Simulation summary

crystal	system	theory	remark	result
B at the fcc Cu Σ5 (210)[001] symmetric tilt GB	1 solute atom per 0.86 nm²	DFT (PBEsol)	only its sign in r2SCAN was checked against measurements	solute-induced change in the work of separation per solute atom in the Rice-Wang model, lowest-energy site on either fracture surface (negative = embrittling) 0.59 eV
Zr at the Σ17 (530)[001] STGB in bcc Mo	1 solute atom per 0.87 nm²	DFT (PBEsol)	only its sign in r2SCAN was checked against measurements	Rice-Wang ΔW_sep per solute, no solute migration to a better surface site after cleavage (< 0 embrittling) -0.21 eV